Calculated properties

PET-OMat-S (machine-learned potential) gives YCuCoP$_2$ (space group I-4m2) a bulk modulus B of 129 GPa. DFT-r2SCAN gives RhIn$_3$ (space group P4$_2$/mnm) (+1.5% biaxial strain in the (110) plane) a strain perpendicular to the (110) plane of -1.020 %. N12-SX gives CaZrO$_3$ (space group P4/mbm) a calculated bandgap of 5.08 eV. DFT-r2SCAN gives Pb$_4$Sn$_4$Se$_2$Te$_3$S$_3$ (space group Pm) a V/N of 30.7 Å³/atom. DFT-r2SCAN predicts that GdCuO$_2$ (space group R-3m) has a CBM effective mass of 0.62 mₑ. r2SCAN-L predicts that InGa$_3$AsSb$_3$ (space group P3m1) has an E$_{form}$ of -0.21 eV/atom. DFT-r2SCAN gives Li$_2$BaPH (space group Cmcm) a V/N of 17.7 Å³/atom. rMGGAC gives Ba$_3$V$_2$O$_8$ (space group R-3m) a 589 nm extinction coefficient of 0.000.